{"formula": "CCH2CH2CH(O)CHC* → CCH2CHCH(O)CHC* + H* on Ru(0001)", "xc": "optB88-vdW//rev-vdW-DF2", "remark": "not checked against measurements", "reaction energy (each species adsorbed separately) [eV]": 0.47}
{"formula": "(110) surface of molybdenum carrying 0.9 F per nm² on the terrace", "case": "etch step *MoOF3 + *F → MoOF4(g) (the Mo is an adatom, and takes F from the terrace), 1.12 nm² cell", "xc": "rev-vdW-DF2//r2SCAN+rVV10", "remark": "not checked against measurements", "reaction energy (to the adsorbed product in its lowest form found) [eV]": 0.49}